Calculated properties

- Ni2VTaO6 (nickel vanadium tantalum oxide) (R3, no. 146): DFT (PBEsol) enthalpy of formation -1.8 eV/atom
- Ba3Ca2Nb4O15 (P3m1): SevenNet-0+D3(BJ) (machine-learned potential) mean atomic volume 14 Å³/atom
- Ag2ZnSnS3Te (Cm, no. 8), 100% unlike-species pairs, Cm ordering: HSE06 hybrid DFT computed bandgap 0.9 eV
- BaNbF6 (barium niobium fluoride) (Fm-3m, no. 225): SOGGA enthalpy of formation -3.3 eV/atom
- Mn4Pt2Pd2CoNi3 (I4mm, no. 107): r2SCAN-L density of states N(E) averaged over approximately E_F ± 0.4 eV 0.822 states/eV per atom, spin polarization ratio near the Fermi energy -6.41 %, largest atomic spin magnetic moment 3.785 Bohr magnetons
- anatase TiO2 (I41/amd), +0.75% shear strain between [001] and [110]: DFT (PBEsol) (remark: doubtful) reciprocal of the direction-averaged inverse hole effective mass 1.409 mₑ; vs lab value: unstrained TiO2 (anatase, I41/amd): hole mass 0.8 m_e (298 K)
- NbW3SSe7 (P3m1), at 3 GPa: HSE06+D3(BJ) density of states N(E) averaged over approximately E_F ± 0.4 eV 0.170 states/eV per atom
- Ca3SnSe4 (calcium tin selenide) (P4/mmm, no. 123): vdW-DF-cx K_0 52 GPa